DFT results

| Crystal | Symmetry | System | Method | Remark | Result |
|---|---|---|---|---|---|
| NF3 adsorbed at the bare (10-10) facet of AlN | - | coverage 1.08 per nm², reacted: split into N (on N) and 3 × F (on Al), 3 F-N bonds opened | r2SCAN+rVV10 | not checked against measurements; other products may be lower | E_ads for reactive adsorption from the gas phase (negative if exothermic) -10.72 eV |
| niobium nitride (NbN) | Fm-3m | tensile axis ∥ [111], all other σ_ij = 0 | r²SCAN | in r2SCAN the structure is unstable, or nearly so, even before it's strained | lateral strain normal to both the tensile axis and [1-10] at 30% elongation -7.8 %; lateral strain normal to both the tensile axis and [1-10] at 32.5% elongation -8.1 %; lateral strain normal to both the tensile axis and [1-10] at 35% elongation -8.3 %; lateral strain normal to both the tensile axis and [1-10] at 37.5% elongation -8.4 %; lateral strain normal to both the tensile axis and [1-10] at 40% elongation -8.5 %; lateral strain normal to both the tensile axis and [1-10] at 42.5% elongation -8.6 % |
| HfO2:Al (12.5 cat%) in the monoclinic P21/c phase with compensating V_O on 3.12% of sites | - | polar-phase (001) in-plane lattice, ε_∥ = +2%, this phase in its lowest-energy epitaxial orientation, single quasirandom Hf28Al4O62 supercell | r²SCAN | not checked against measurements | calculated band gap E_g (counting any defect levels) 4.3 eV |
| TaP | I41md | free-standing 1.74 nm thick (112) film, 16 atomic layers, unlike faces with the top one Ta-terminated, 300 K, current along [11-1] | PBEsol + non-self-consistent spin-orbit coupling on rescaled r2SCAN geometries | not checked against measurements; functionals differ widely on its moments | ballistic-limit G/W (chemical potential shift Δμ = -0.2 eV) 3.14 G₀/nm; ballistic-limit G/W (chemical potential shift Δμ = -0.1 eV) 3.56 G₀/nm; ballistic-limit G/W (chemical potential shift Δμ = +0.1 eV) 3.06 G₀/nm; ballistic-limit G/W (chemical potential shift Δμ = +0.2 eV) 3.30 G₀/nm |